First-principles data

We ran r2SCAN-L on Ta substituting for Zr (13-fold site) in Zr6RuBi2 (P31m) (1 in 18) (remark: doubtful: it includes the strain energy of another functional's geometry) and found that its substitution energy is 1.5 eV.
We ran r2SCAN+D3(BJ) on Se substituting for Te in W3MoS7Te (P3m1) (1 in 4) and found that its substitution energy is -1.3 eV.